Calculated properties

GaHfCo2 (P4/mmm, no. 123), under biaxial strain of +1.5% in the (001) plane; PBEsol+DMFT; largest long-lived d-shell local moment in the paramagnetic state 0.233 μB; largest equal-time local magnetic moment of any d shell 1.423 μB; quasiparticle mass enhancement 1.414
VK2Cl3F (Immm, no. 71); PBEsol+DMFT (remark: not the ground state); largest long-lived d-shell local moment in the paramagnetic state 2.965 μB; largest equal-time local magnetic moment of any d shell 3.020 μB
Mn2Co3Al (Cmmm), +1.5% biaxial strain in the (100) plane; PBEsol+DMFT; largest long-lived d-shell local moment in the paramagnetic state 3.281 μB; largest equal-time local magnetic moment of any d shell 3.499 μB
L21 TiRh2Mn, at the lattice parameters of MnRh2Ga; PBEsol+DMFT; largest long-lived d-shell local moment in the paramagnetic state 3.874 μB; largest equal-time local magnetic moment of any d shell 3.982 μB
Ru3Rh2Ag (P3m1); PBEsol+DMFT; largest long-lived d-shell local moment in the paramagnetic state 0.217 μB; largest equal-time local magnetic moment of any d shell 1.616 μB; quasiparticle mass enhancement 1.230
γ′-tetracobalt nitride, uniaxial strain ∥ [111]: -1%; PBEsol+DMFT; largest long-lived d-shell local moment in the paramagnetic state 1.717 μB; largest equal-time local magnetic moment of any d shell 1.913 μB
CuAl2-type NiTa2 (I4/mcm, no. 140), at the lattice parameters of Ta2Si; PBEsol+DMFT; largest long-lived d-shell local moment in the paramagnetic state 0.055 μB; largest equal-time local magnetic moment of any d shell 1.088 μB; quasiparticle mass enhancement 1.059
TiZrHfTe6 (P3m1, no. 156); PBEsol+DMFT; largest long-lived d-shell local moment in the paramagnetic state 0.123 μB; largest equal-time local magnetic moment of any d shell 1.520 μB; quasiparticle mass enhancement 1.086
ZnRuNbHf (I4/mmm, no. 139); PBEsol+DMFT; largest long-lived d-shell local moment in the paramagnetic state 0.193 μB; largest equal-time local magnetic moment of any d shell 1.778 μB; quasiparticle mass enhancement 1.146
Ba3FeBi2O9 (P-3m1), at 1.5 GPa; PBEsol+DMFT; largest long-lived d-shell local moment in the paramagnetic state 4.439 μB; largest equal-time local magnetic moment of any d shell 4.506 μB
Al3WTi2 (P2/m, no. 10); PBEsol+DMFT; largest long-lived d-shell local moment in the paramagnetic state 0.158 μB; largest equal-time local magnetic moment of any d shell 1.624 μB; quasiparticle mass enhancement 1.131
Al2Fe3Hf (Cmmm, no. 65); PBEsol+DMFT; largest long-lived d-shell local moment in the paramagnetic state 0.584 μB; largest equal-time local magnetic moment of any d shell 1.756 μB; quasiparticle mass enhancement 1.674